{"formula": "(100)-(2×1) Si0.5Ge0.5 with a single Cl on each dimer atom, after trading 0.8 Cl per nm² for F", "case": "reaction Cl(surface) + HF(g) → F(surface) + HCl(g), A = 1.23 nm² per surface cell", "xc": "rev-vdW-DF2//r²SCAN+rVV10", "remark": "r2SCAN+rVV10 missed its lab check on metals; one random arrangement of the alloy", "ΔEr averaged over coverage from 0 to this value [eV]": -0.13}
{"formula": "CrB-type SrSi", "case": "geometry optimized at the r²SCAN level, axis convention c < a < b", "xc": "LAK + Boltzmann transport with a constant mean free path", "remark": "not checked against measurements", "orbital contribution to the transverse MR ratio (3-axis avg., B·λ = 100 T·nm) [%]": 1.4, "orbital contribution to the transverse MR ratio (3-axis avg., B·λ = 1000 T·nm) [%]": 70, "relative resistivity change from orbital motion in a longitudinal magnetic field, averaged over three axes at Bℓ = 100 T nm [%]": 0.36, "relative resistivity change from orbital motion in a longitudinal magnetic field, averaged over three axes at Bℓ = 1000 T nm [%]": 8.4}
{"formula": "pristine Cu(111)", "case": "ordered monolayer of the amine C8H19N (R-NH2 → RNH2*, R = octyl), Γ = 5.21 molecules nm⁻², 2/cell", "xc": "rev-vdW-DF2", "remark": "not checked against measurements", "work function of the unfunctionalized surface [eV]": 5.07}
{"formula": "S + Cs system (two neutral atoms in free space)", "case": "lowest electronic state found, positive when Cs carries the partial positive charge", "xc": "scalar-relativistic r²SCAN", "permanent dipole moment (PDM) at R = 2 Å [D]": 4.00, "permanent dipole moment (PDM) at R = 2.2 Å [D]": 5.65, "permanent dipole moment (PDM) at R = 2.4 Å [D]": 6.97}
{"formula": "extra Cd atom in amorphous fluorosilicate glass (SiOF) with 7% F", "case": "total charge +1, EF halfway between the band edges, sample mean over cells with the metal at each cell's lowest-energy site", "xc": "r²SCAN+rVV10 on r²SCAN geometries", "remark": "not checked against measurements; the glass is a bond-switching model", "E_sol vs. bulk Cd [eV]": 1.57, "E_sol (ref. free Cd atom) [eV]": 0.24}
{"formula": "O + Hg system (two neutral atoms in free space)", "case": "lowest-lying state found, central collision (b = 0), energy in the centre-of-mass frame", "xc": "scalar-relativistic MP2", "remark": "not checked against measurements", "closest-approach distance at 1000 eV [Å]": 0.4985, "closest-approach distance at 3000 eV [Å]": 0.336}
{"formula": "the gas-phase reaction SbH2(NHMe) → SbH + MeNH2", "xc": "transition-state theory on PBE0-D3(BJ)", "remark": "not checked against measurements; the products need a change of spin", "log10 of the HPL rate constant k∞ in s⁻¹ at 200 °C": -5.9, "log10 of the HPL rate constant k∞ in s⁻¹ at 300 °C": -2.5, "log10 of the HPL rate constant k∞ in s⁻¹ at 400 °C": -0.2}
{"formula": "gaseous [GaMe2Cl]2", "xc": "PBE0-D3(BJ)", "Ga-C bond length (central atom to ligand) [Å]": 1.942, "Ga-Cl bond length (central atom to ligand) [Å]": 2.388, "intrinsic atomic orbital charge on the central Ga [e]": 0.83, "central-atom Ga charge from Bader charge analysis [e]": 1.41, "separation of the two central atoms [Å]": 3.366}
{"formula": "isolated F adatom on an unsupported GaS monolayer", "xc": "rev-vdW-DF2", "remark": "the same atoms are lower as another defect; such values missed their lab check", "transition level ε(0/+) measured from the VBM [eV]": 1.00, "transition level ε(0/+) measured down from the CBM [eV]": 1.43, "(+1/0) transition level referenced to vacuum [eV]": -5.45, "transition level ε(-/0) measured from the VBM [eV]": 1.27, "transition level ε(-/0) measured down from the CBM [eV]": 1.16, "(0/-1) transition level referenced to vacuum [eV]": -5.18}
{"formula": "an NbOI2-type monolayer of NbOI2", "case": "at -2% biaxial strain, relaxed from a polar start", "xc": "PBEsol", "remark": "not checked against measurements; it has no polar well", "Ev vs. top-surface vacuum level [eV]": -5.147, "CB edge position vs. top vacuum level [eV]": -4.521}
{"formula": "alpha-Al2O3", "case": "Hf replacing Al (Hf(Al)), charge -1, atom: Hf with 6 O at 2.03 to 2.22 Å, part of the defect", "xc": "r²SCAN ΔSCF", "remark": "such values missed their lab check, which had only other elements; the frozen core may make Hf's shifts 10 to 20% too large", "Hf 4f XPS chemical shift vs. Hf on the Al site (q = +1) [eV]": -2.91, "Hf 4f initial-state CLS vs. Hf_Al (q = +1) [eV]": -2.50, "core-hole screening contribution to the Hf 4f binding-energy shift with respect to substitutional Hf_Al with charge +1 [eV]": -0.41}
{"formula": "the gas-phase dissociation LaH(OMe)2⁺ (rearranged) → LaH(OMe)⁺ + OCH3", "xc": "ωB97M-V//ωB97X-D3(BJ)", "remark": "not checked against measurements", "dissociation energy at 0 K [eV]": 2.92}